Crystal; Space group; Functional; Result
tetragonal Zr4Ta3; #139; r2SCAN meta-GGA; "mean Bader effective charge QB of Zr 0.54 e; mean Bader effective charge QB of Ta -0.72 e"
monoclinic Sr3MoO6; #14; GW (G₀W₀@r2SCAN); computed band gap 4.19 eV